When In$_{4}$Ga$_{3}$As$_{4}$Sb$_{3}$ (#160) (at 2 gigapascals) is calculated with r2SCAN, the change in volume is -3.223 %.